Calculated properties

We ran transition-state theory on rev-vdW-DF2//r²SCAN+rVV10 (no better than guessing on published processes) on the initial uptake of tetrakis(dimethylamido)hafnium after the inhibitor bis(dimethylamino)dimethylsilane (100 Pa; a full layer wherever it stays) on bare W(110) vs. amorphous Si$_{3}$N$_{4}$ (4.3 nm⁻² NH$_{2}$, 4.3 nm⁻² NH) (p$_{precursor}$ = 10 Pa) (remark: this method missed its lab check on sticking probabilities; first steps on ideal surfaces, not a film's selectivity; one patch of a glass that a learned potential made; the slab has a lower form; this approach missed its lab check on selectivity; uptake on W(110) may be too high) and found that its log10 of the uptake selectivity for W(110) over Si$_{3}$N$_{4}$ (ratio of rates) at 150 °C is -18.3, its log10 of the uptake selectivity for W(110) over Si$_{3}$N$_{4}$ (ratio of rates) at 250 °C is -14.8 and its log10 of the uptake selectivity for W(110) over Si$_{3}$N$_{4}$ (ratio of rates) at 350 °C is -12.5.